We ran HSE06 on r2SCAN+rVV10 geometries on a freestanding Hf0.5Zr0.5O2 membrane with (010) faces and 6 cation layers, derived from the polar oIII polymorph (Pca2_1) (each surface takes up 2 O as peroxide per 27 Å² cell, polar direction c, Hf and Zr ordered in alternate layers) (remark: not checked against measurements; the k-mesh can miss a band edge) and found that its ionisation energy (face with the higher vacuum level) is 8.81 eV, its ionisation energy (face with the lower vacuum level) is 7.51 eV, its electron affinity (face with the higher vacuum level) is 4.69 eV and its electron affinity (face with the lower vacuum level) is 3.39 eV. We ran r2SCAN+rVV10 on an M-phase (P21/c) ZrO2 (001) film with 6 layers of metal ions and vacuum on both sides (2×1 cell, bare, 2 Gd on Zr sites and 1 O vacancy per 54 Å² cell, dopants in the middle layers) (remark: not checked against measurements; includes the doped film's leaving its phase; the k-mesh can miss a band edge; 4f levels left out) and found that its ionisation energy (mean of both faces) is 8.07 eV, its electron affinity (mean of both faces) is 3.84 eV and its calculated band gap (counting any surface states) is 4.2 eV. When an M-phase (P21/c) Hf0.5Zr0.5O2 (-111) film with 6 layers of metal ions and vacuum on both sides (Hf and Zr in alternate planes, bare, 1 Mg on Hf sites and 1 O vacancy per 44 Å² cell, dopants in the second cation layer) is calculated with r2SCAN+rVV10 (remark: not checked against measurements; includes a move of the O vacancy to the surface; the k-mesh can miss a band edge), the ionisation energy (face near the dopants) is 6.11 eV, the ionisation energy (far face) is 6.83 eV, the electron affinity (face near the dopants) is 2.22 eV, the electron affinity (far face) is 2.94 eV and the calculated band gap (counting any surface states) is 3.9 eV. We ran one-shot HSE06 on r2SCAN+rVV10 orbitals and geometries on a wurtzite ZnO (0001) slab model (space group P63mc, 6 cation layers, no substrate) (2×2 cell, adsorbates: OH⁻ (positive face) and H⁺ (negative face), coverage 2 per 36 Å² on each face) (remark: not checked against measurements; sensitive to the arrangement of H; the k-mesh can miss a band edge) and found that its ionisation energy (polarization's positive face) is 5.31 eV, its ionisation energy (polarization's negative face) is 5.84 eV, its electron affinity (polarization's positive face) is 2.62 eV, its electron affinity (polarization's negative face) is 3.15 eV and its calculated band gap (counting any surface states) is 2.7 eV. When a freestanding anatase (I41/amd) TiO2 (101) slab with 6 cation layers (2×1 supercell, non-passivated, 1 Ta_Ti and 1 N_O in each 39 Å² cell, dopants placed in the outermost cation layer) is calculated with one-shot HSE06 on r2SCAN+rVV10 orbitals and geometries (remark: not checked against measurements; the k-mesh can miss a band edge), the ionisation energy (face near the dopants) is 8.00 eV and the ionisation energy (far face) is 8.09 eV. When an isolated slab with 6 metal-atom layers built from bulk antipolar Pbca Hf0.5Zr0.5O2 in the (001) orientation (indexed with a 10.0 × 5.2 × 5.1 Å unit cell, Hf and Zr alternating plane by plane, unpassivated faces, 2 La at Hf sites plus 1 vacant O site per 53 Å² cell, dopants in the next-to-outermost cation layer) is calculated with one-shot HSE06 on r2SCAN+rVV10 orbitals and geometries (remark: not checked against measurements; the k-mesh can miss a band edge), the ionisation energy (face near the dopants) is 8.65 eV, the ionisation energy (far face) is 7.36 eV, the electron affinity (face near the dopants) is 4.00 eV, the electron affinity (far face) is 2.72 eV and the calculated band gap (counting any surface states) is 4.6 eV. We ran one-shot HSE06 on r2SCAN+rVV10 orbitals and geometries on a free-standing (101) film of 6 cation layers cut from tetragonal (P42/nmc) ZrO2 (indexed on a 3.6 × 3.6 × 5.2 Å cell, with 2 H2O taken up on each face, doped with 2 La for Zr and 1 O vacancy per 45 Å² cell, dopants in the second cation layer) (remark: not checked against measurements; includes a lasting rearrangement of the host; sensitive to the arrangement of H; the k-mesh can miss a band edge) and found that its ionisation energy (face near the dopants) is 6.99 eV, its ionisation energy (far face) is 7.70 eV, its electron affinity (face near the dopants) is 1.66 eV, its electron affinity (far face) is 2.37 eV and its calculated band gap (counting any surface states) is 5.3 eV. We ran r2SCAN+rVV10 on a free-standing HfO2 slab (parent phase: tetragonal P42/nmc, orientation: (112), cation layers: 7) (3.6 x 3.6 x 5.2 Å reference cell for hkl, uncovered surfaces) (remark: the same calculation in HSE06 missed its lab check; the k-mesh can miss a band edge) and found that its ionisation energy (from the bulk band edge, mean of both faces) is 7.21 eV. When a free-standing (100) film of 6 cation layers cut from non-polar orthorhombic (Pbcn) ZrO2 (indexed on a 5.0 × 5.6 × 5.2 Å cell, with 1 HF taken up on each face per 29 Å² cell) is calculated with HSE06 on r2SCAN+rVV10 geometries (remark: not checked against measurements; the Pbcn crystal isn't quite a minimum; sensitive to the arrangement of H; the k-mesh can miss a band edge), the ionisation energy (mean of both faces) is 8.89 eV, the electron affinity (mean of both faces) is 3.31 eV and the calculated band gap (counting any surface states) is 5.6 eV. When c-CeO2(111) (fluorite, Fm-3m, free-standing slab, 5 cation layers) (3 O removed per 51 Å² of each surface, with 2 F added in place of each) is calculated with one-shot HSE06 on r2SCAN+rVV10 orbitals and geometries (remark: not checked against measurements; the k-mesh can miss a band edge), the ionisation energy (mean of both faces) is 8.26 eV. When a freestanding 4-cation-layer (-201) slab cleaved from bulk C2/m β-Ga2O3 (12.2 x 3.0 x 5.8 Å reference cell for hkl, uncovered surfaces) is calculated with r2SCAN+rVV10 (remark: the same calculation in HSE06 missed its lab check; the k-mesh can miss a band edge), the ionisation energy (from the bulk band edge, mean of both faces) is 8.07 eV. We ran r2SCAN+rVV10 on a freestanding HfO2 membrane with (100) faces and 6 cation layers, derived from the polar oIII polymorph (Pca2_1) (P ∥ c, bare 1×2 slab cell, 2 Dy-for-Hf substitution(s) and 1 O vacancy per 51 Å², dopants mid-film) (remark: not checked against measurements; the doped film is only metastable; the k-mesh can miss a band edge; 4f levels left out) and found that its ionisation energy (face with the higher vacuum level) is 7.67 eV, its ionisation energy (face with the lower vacuum level) is 7.25 eV, its electron affinity (face with the higher vacuum level) is 3.82 eV, its electron affinity (face with the lower vacuum level) is 3.40 eV and its calculated band gap (counting any surface states) is 3.9 eV.